Within HSE06 hybrid DFT, a (010)-oriented surface of Rb2SrSn2Se4 (C2/m) (4.2 Å film) is found to have a conduction band minimum below the vacuum level of 3.0 eV.
Sr substituting for Ca in a sheet of CaHI (12.5% Sr) was studied in r2SCAN meta-GGA, where its conduction band minimum below the vacuum level equals 2.5 eV.
A (010)-oriented surface of Tl2HfSe3 (P21/m) (5.9 Å film) was studied in GGA-PBEsol, where its conduction band minimum below the vacuum level equals 4.1 eV.
The Vac_Te^{×} defect in a sheet of PtTeCl2 (32-atom cell) was studied in HSE06 hybrid DFT, where its conduction band minimum below the vacuum level equals 4.6 eV.
Within GGA-PBEsol, a (100)-oriented surface of MgAg2GeTe4 (I-42m) (12.7 Å film) is found to have a conduction band minimum below the vacuum level of 5.0 eV.
A (001)-oriented surface of SnO2 (Pnma) (16.9 Å film) was studied in r²SCAN+D3(BJ), where its conduction band minimum below the vacuum level equals 6.3 eV. As measured, SnO2 (P42/mnm) has an electron affinity of 4.5 eV.
Within vdW-DF3-opt2, a (11-20)-oriented surface of NaYSSe (R3m) (6.0 Å film) is found to have a conduction band minimum below the vacuum level of 3.2 eV.
A (010)-oriented surface of Sc3InGaN5 (Imm2) (6.8 Å film) was studied in HISS, where its conduction band minimum below the vacuum level equals 2.2 eV.
Within GGA-PBEsol, a (11-20)-oriented surface of MgO (P63mc) (6.5 Å film) is found to have a conduction band minimum below the vacuum level of 2.7 eV. As measured, MgO (rocksalt, Fm-3m) has an electron affinity of 0.85 eV (300 K).
Within HISS, the Ga_Sn defect in a sheet of Sn2HfF8 (1 in 8) (remark: doubtful) is found to have a conduction band minimum below the vacuum level of 2.9 eV.
A (100)-oriented surface of Mg2Zn3S4Se (I-4m2) (3.9 Å film) was studied in optPBE-vdW, where its conduction band minimum below the vacuum level equals 3.6 eV.
A (11-20)-oriented surface of Ge3SeTe2 (P3m1) (10.2 Å film) was studied in BEEF-vdW, where its conduction band minimum below the vacuum level equals 4.3 eV.